Calculated properties

| crystal | case | functional | remark | relative energy (polar phase taken as zero) [meV per 10-atom cell] |
|---|---|---|---|---|
| monolayer CuInP<sub>2</sub>Se<sub>6</sub> with a CuInP<sub>2</sub>S<sub>6</sub>-type structure | at +4% biaxial strain, in a form with the mobile ion in the middle plane, moved towards the phosphorus, on the polar form's lattice | r2SCAN meta-GGA | not checked against measurements | 197.58 |